Simulation summary

Task: estimate the DFT-LDA result for RhPt (space group P4/mmm) (remark: doubtful: it includes the strain energy of another functional's geometry).
Answer: energy of mixing from Pt and Rh in the Fm-3m structure -15.75 meV/atom

Task: estimate the DFT-LDA result for CsCl-type RhY.
Answer: longitudinal speed of sound in a polycrystal 4.647 km/s, transverse speed of sound in a polycrystal 2.126 km/s and elastic Debye temperature 268.1 K